Calculated properties

ordered PtSi0.25Ge0.75 (space group Pm, No. 6), +3% biaxial (001) strain at constant perpendicular cell length / LAK / calculated energy band gap: 0.00 eV
ZrSiO4 (space group F-43m), -1.5% biaxial strain in the (110) plane, other dimensions held / PBEsol / mean NN distance: 1.663 angstrom / shortest bond length from Zr to its first coordination sphere: 1.919 angstrom / first-shell Zr bond distance (max.): 1.925 angstrom